First-principles data

We ran GGA-PBEsol on InGaAl2S6 [Cm, no. 8] and found that its E_form is -0.8 eV atom⁻¹.
We ran GGA-PBEsol on NbWCO [P3m1, no. 156] and found that its E_form is -0.6 eV atom⁻¹.
We ran GGA-PBE on VNbC2 [P4/mmm, no. 123] and found that its E_form is -0.5 eV atom⁻¹.
We ran DFT-LDA on B3AlAs2Bi2 [Cm] (remark: doubtful: it includes the strain energy of another functional's geometry) and found that its E_form is 0.5 eV atom⁻¹.
We ran GGA-PBE on Zr3V2MnB6 [Immm] and found that its E_form is -0.2 eV atom⁻¹.
We ran GGA-PBE on FeNi [Pm-3m, no. 221] and found that its E_form is 0.1 eV atom⁻¹.
We ran DFT-LDA on tellurium(II) chloride (TeCl2) [P4_2/mnm, no. 136] and found that its E_form is -0.4 eV atom⁻¹.
When Zr8Si7Ge [C2/m, no. 12] is calculated with GGA-PBEsol, the E_form is -0.7 eV atom⁻¹.
We ran GGA-PBE on MgY2Ge2 [P4/mbm, no. 127] (remark: doubtful: it includes the strain energy of another functional's geometry) and found that its E_form is -0.8 eV atom⁻¹.
When tantalum(V) oxide (Ta2O5) [Cmmm, no. 65] is calculated with GGA-PBEsol (remark: doubtful: it includes the strain energy of another functional's geometry), the E_form is -2.9 eV atom⁻¹. When Ta2O5 (β) is measured, the formation enthalpy is -489 kcal/mol (powder, 298.15 K, combustion bomb calorimetry).
When Ag2PbSnTe4 [I-4, no. 82] is calculated with PET-OMAD-S (machine-learned potential), the E_form is -0.1 eV atom⁻¹.
We ran vdW-DF on Li2Mn3SbO8 [C2/m, no. 12] and found that its E_form is -2.0 eV atom⁻¹.